DFT results

According to r2SCAN+rVV10, Ti3GeO (space group Pm-3m) has a volume of 13.6 Å³/atom.
According to B3LYP, Sr2CaBi2 (space group Cmc21) has a calculated band gap of 1.27 eV.
According to PET-OMat-S (machine-learned potential), Ti2Ni4SnGa (space group P4/mmm) has a formation energy of -0.34 eV/atom.
At the rigid-ion Morse (force field) level, Ba6SnO8 (space group Fm-3m) shows a bulk modulus of 58 GPa.